DFT results

According to r²SCAN, one H substituting for O in amorphous In-Ga-Sn oxide (In:Ga:Sn = 1:1:1) (charge 0, with H bonded to Ga at 1.67 Å, Sn at 2.02 Å, In at 2.40 Å, and 2.45 Å from the nearest O) (remark: a learned potential made the glass) has a net Bader charge of H of -0.50 e.